Crystal	Space group	Theory	C11 [GPa]	C12 [GPa]	C13 [GPa]	C22 [GPa]	C23 [GPa]	C33 [GPa]
ordered Ba0.5Sr0.5Pd	No. 38	r²SCAN	58.8	27.6	31.3	59.4	25.4	51.6